Crystal, Symmetry, Functional, Remark, Bulk modulus [GPa]
rhombohedral intermetallic Fe2Ni5, "R-3m, no. 166", PBEsol, -, 212
hexagonal intermetallic MgPd3Au3, "P63/m, no. 176", PET-OMat-S (machine-learned potential), -, 129
hexagonal intermetallic Y3RuAl3Sn2, "P-62m, no. 189", PBEsol, -, 86
Ag8Al3, C2/m, MACE-MPA-0 (machine-learned potential), -, 85
rhombohedral intermetallic Ca3Pd2Ag7, "R-3m, no. 166", PET-OMat-S (machine-learned potential), -, 66
tetragonal barium aluminum sulfide BaAl2S4, "P4/nbm, no. 125", PET-MAD-S 1.6 (machine-learned potential), -, 35
orthorhombic In2Al2PSb2As, "Cmm2, no. 35", PBEsol, -, 57
Yb4H4Br3Cl, I4mm, PBEsol, -, 22
tetragonal intermetallic Ru4IrNiAl4, "P4mm, no. 99", PBEsol, -, 232
hexagonal yttrium nickel germanide Y6NiGe2, "P-62m, no. 189", r²SCAN, -, 64
orthorhombic CoPTe, "Pca21, no. 29", PBEsol, -, 139
rhombohedral BaLaPSe, "R3m, no. 160", PBEsol, -, 55
orthorhombic intermetallic IrNi5Zn6, "Cmmm, no. 65", PET-OMat-S (machine-learned potential), -, 159
LaPd5Ag2, I4/mmm, PBEsol, -, 140
orthorhombic Rb3NbS2Te2, "Fmm2, no. 42", HISS, -, 13
monoclinic In5GeSeS3, "Cm, no. 8", PET-OMat-S (machine-learned potential), -, 39
tetragonal intermetallic ZrTiPd, "P4/mmm, no. 123", EAM (force field), doubtful: it relaxed to a cell whose proportions differ from the given one's by over 8%, 140
Ta3Pt4, I4/mmm, PBEsol, -, 264
monoclinic scandium zirconium cobalt silicide ScZrCoSi2, "C2/m, no. 12", MACE-MPA-0 (machine-learned potential), -, 136
Sc6S5, C2/m, PET-OMAD-S (machine-learned potential), -, 103
monoclinic intermetallic MgAg5Ga6, "C2/m, no. 12", PET-OMAD-S (machine-learned potential), -, 77
triclinic PtTeCl2, "P-1, no. 2", rVV10, -, 30
monoclinic indium gallium antimonide In2Ga5Sb7, "Cm, no. 8", PBEsol, -, 48
hexagonal Al3AsSb2, "P63mc, no. 186", PBEsol, -, 58
monoclinic MgAl2Se2S2, "C2, no. 5", HSE06, -, 43
Zr2Ti2MoC4, Cm, MACE-MPA-0 (machine-learned potential), -, 200
cubic beryllium nickel oxide Be6NiO8, "Fm-3m, no. 225", HSE06, -, 230
tetragonal gallium niobium oxide GaNbO4, "I41md, no. 109", PBEsol, -, 212
monoclinic intermetallic Fe12Ir2AlSn, "P2/m, no. 10", PBEsol, -, 201
Ti4NbCo5, P4/mmm, PET-OMat-S (machine-learned potential), -, 159
MnCo5Ni4, Pmmm, PBEsol, doubtful, 232
monoclinic Ba2SrCaSe2S2, "P2/m, no. 10", PBEsol, -, 47